{"formula": "monoclinic hafnium(IV) oxide", "case": "point defect C_O, charge -1, spin 1/2, on the O site with 4 Hf at a mean 2.20 Å, about C1 symmetry, nucleus: Hf with 6 O at 2.08 to 2.24 Å and 1 C at 2.20 Å, 2.2 Å from the atom with the most spin", "xc": "HSE", "remark": "this charge is never the stable one; the isotropic part lacks core polarization", "¹⁷⁷Hf A-tensor eigenvalue of smallest magnitude [MHz]": -18.2, "principal component of A(¹⁷⁷Hf) with the second-largest magnitude [MHz]": -18.8, "largest-magnitude principal value of the ¹⁷⁷Hf hyperfine tensor [MHz]": -20.8}